r2SCAN meta-GGA gives hexagonal Cu2Gd (P6/mmm) a heat of formation of -0.2 eV/atom.
r2SCAN meta-GGA predicts that hexagonal Zr32Al4Ga4CN24 (P-6m2) (spin polarisation off) has a heat of formation of -1.5 eV/atom.